First-principles data

- trigonal In₂Al₄O₉ (P-3c1), point defect Naᵢ: r2SCAN meta-GGA net cell magnetic moment change ΔM for one added Na atom 0.00 Bohr magnetons
- rhombohedral Mg₃MoO₆ (R3), point defect Naᵢ: r2SCAN meta-GGA net cell magnetic moment change ΔM for one added Na atom 1 Bohr magnetons